DFT results

zircon-type ZrSiO4, Ga_Zr center, 1 in 6 | r2SCAN+rVV10 (remark: doubtful: it includes the strain energy of another functional's geometry) | substitution energy 9.50 eV
ZrTaSi, (001) film, about 7 Å thick (on the ordered crystal's own axes), with Ti for the outermost Zr | PBEsol+DMFT | calculated band gap 0.00 eV
tetragonal IrCo3Ag3Cu [P-4m2] | GGA-PBEsol | density of states within about 0.4 eV of the Fermi level 1.047 states/eV per atom | spin polarisation near the Fermi level -62.80 % | largest spin moment on one atom 1.823 μB
tetragonal Fe4RhPd4 [I4/mmm] | PET-OMat-S (machine-learned potential) (remark: without LO-TO splitting) | highest zone-center phonon 230 cm-1
orthorhombic CsKAc2Cl8 [Imma] | r2SCAN meta-GGA | electron effective mass 1.06 m_e
tetragonal Pb2SSe(110) surface [I41/amd], 4.2 Å film | HISS+SOC | ionization potential 5.47 eV
rhombohedral Zn [R-3m], Cd_Zn center (site 1 of 2), 16.7% Cd | WC | density of states within about 0.4 eV of the Fermi level 0.272 states/eV per atom
cubic NiBi2 [Pa-3], As_Bi center, 1 in 16 | r2SCAN meta-GGA | density of states within about 0.4 eV of the Fermi level 0.474 states/eV per atom
rhombohedral Cr2TiZr2N5 [R3m] | r2SCAN meta-GGA (remark: not the ground state) | density of states within about 0.4 eV of the Fermi level 0.281 states/eV per atom | spin polarisation near the Fermi level -18.99 % | largest spin moment on one atom 2.392 μB
Pt3Ni2Au [P4/mmm] | EAM (force field) | elastic constant C44 60.04 GPa | Poisson's ratio (Hill average) 0.400 | longitudinal speed of sound in a polycrystal 3.798 km/s | transverse speed of sound in a polycrystal 1.548 km/s | elastic Debye temperature 217.8 K
CsCl-type AlY(110) surface, 10.1 Å film | r2SCAN meta-GGA (remark: doubtful: it includes the strain energy of another functional's geometry) | surface energy 1.12 J/m2
fluorite-type AuIn2, Ge_In center, 1 in 16 | HSE06 hybrid DFT | density of states within about 0.4 eV of the Fermi level 0.296 states/eV per atom
NiAs-type AlP | rMS-RPBEl | density of states within about 0.4 eV of the Fermi level 0.144 states/eV per atom
orthorhombic YNiAl3(001) surface [Pnma], 15.8 Å film | HSE06 hybrid DFT | work function 2.96 eV
tetragonal CaLaCo4P4(101) surface [P4/mmm], 3.5 Å film | r2SCAN+SOC | work function 4.63 eV
tetragonal IrCoPtAl(110) surface [P4mm], 5.9 Å film | HISS (remark: doubtful: it includes the strain energy of another functional's geometry) | surface energy 2.19 J/m2